Simulation summary

| Compound | Space group | System | Method | Result |
|---|---|---|---|---|
| GaB3P4 | #215 | - | GGA-PBEsol | length of lattice vector a 4.762 Å; ρ 3.476 g/cc; mean nearest-neighbour (NN) spacing 2.041 Å; average distance between P and its 4 nearest neighbours 2.066 Å |
| cubic Laves phase NaPt2 | - | Sr_Na defect, 1 in every 8 substituted | GGA-PBE | length of lattice vector a 7.616 Å; mean distance between the dopant and its 16 nearest neighbours 3.228 Å; relative variation of the volume per atom 1.621 % |